DFT results

| compound | space group | case | method | hole mass (harmonic mean over directions) [m_e] | energy relative to the unstrained cell [meV/atom] | mean in-plane stress, positive in tension [GPa] |
|---|---|---|---|---|---|---|
| cubic boron arsenide | F-43m | +3% biaxial strain in the (001) plane, other dimensions held | PBE+D4 | 0.221 | 24.43 | 8.982 |